Calculated properties

We ran PBEsol on Sr2Bi2O7 in C2/m and found that its modulus of rigidity (Hill average) is 17.72 GPa, its modulus of elasticity (Hill average) is 48.86 GPa, its Poisson's ratio (Voigt–Reuss–Hill average) is 0.378, its longitudinal sound velocity v_l (polycrystalline) is 4.056 km/s and its S-wave velocity of the polycrystalline material is 1.795 km/s.
We ran N12-SX on Sc3SbIn2F14 in Imm2 and found that its calculated smallest direct gap is 5.233 eV and its median optical transition energy is 9.380 eV.